Ba at the La position in LaVGe3 (#194) (substituted fraction x = 1/6) was studied in DFT-LDA, where its density of electronic states g(E) within roughly 0.4 eV on either side of the Fermi level equals 0.476 states/eV per atom.

An atomically thin sheet of Al6TeS2Se3 was studied in PBEsol+D3(BJ), where its theoretical band gap E_g equals 1.9 eV.

Within DFT (PBEsol), Cd4S3Te (R-3m) is found to have an E_form of -0.5 eV/atom.

The neutral Hf vacancy in Hf2ZrS6 (#164) (calculated in a cell of 36 atoms) was studied in DFT-LDA (remark: doubtful: the moment doesn't fit the electron count, so bands are partly filled on this k-mesh), where its theoretical gap between the highest occupied and lowest unoccupied levels equals 0.000 eV.